Calculated properties

With HSE (33% exact exchange) defect energies in mass action, we obtain for sodium-doped SnS with a dopant concentration of 10^19 cm⁻³, grown at 700 °C and anion share 1 a log₁₀(p/cm⁻³) of 19.78, a solid solubility as log10(atoms/cm³) of 20.22 and a chemical-potential supersaturation of -0.350 eV.
With DFT-r2SCAN, we obtain for AsPdPt (P6̄2m) a formation energy of -0.3 eV per atom.
With the study of a defect (r2SCAN, against HSE06's band edges), we obtain for a H interstitial (Hᵢ) in Cu₃KS₂ (C2/m) a defect formation energy at mid-gap under the most favorable growth conditions of 1.56 eV.
Calculations on B₂Ir₆Sb₂Sn₃ (P6̄2m) with DFT-r2SCAN yield a formation energy of -0.2 eV per atom.
Calculations on Ga₄NiSc (Cmcm) with DFT-r2SCAN yield a formation energy of -0.5 eV per atom.
With PBEsol, we obtain for HfO2: polar orthorhombic HfO2 with 1 C and 1 Zr added, and 1 Hf and 2 O removed, in charge state +2, structure 63090c an energy referenced to the starting point of -0.66 eV.
Calculations on V3B5As (P-3m1) with DFT-r2SCAN (remark: the magnetic order is undecided) yield a site magnetic moment (max.) of 0.28 μB, a magnetisation μ0M of 0.04 T, an absolute spin polarisation at the Fermi level of 10 % and an energy of the lowest non-ferromagnetic order relative to the ferromagnetic state of 0.5 meV per magnetic atom.
Calculations on K4NaAlS4 (I222) with an estimate of Eu²⁺'s light (r2SCAN+U ΔSCF and a learned potential's force constants) yield an estimated Eu²⁺ Stokes shift of 0.37 eV and an est. emission FWHM (Eu²⁺, 300 K) of 239 meV.